First-principles data

compound; space group; system; functional; remark; m_h* (harmonic average over directions) [m₀]
AlGa3O6; R3; on the lattice of Sc3AlO6; LDA; -; 1.601
PbSnCl4; C2/m, No. 12; -; LDA; doubtful; 2.975